crystal, system, functional, remark, initial-state Zn 1s binding-energy shift (relative to its element's mean in the defect-free film) [eV], initial-state Zn 1s binding-energy shift (relative to the same atom without the defect) [eV]
underdense amorphous InGaZnO4 of density 5.53 g/cm³, "Zn atom (bonded to 4 O; 3.59 Å from the defect) at an O vacancy (charge 0; the missing O was bonded to 2 In and 2 Zn; nearest metals In at 1.6 Å, In at 1.9 Å, Zn at 2.4 Å, Zn at 3.1 Å and Ga at 3.6 Å)", r2SCAN, not checked against measurements; a learned potential made the glass; with the core hole its sign may differ, 0.57, 0.21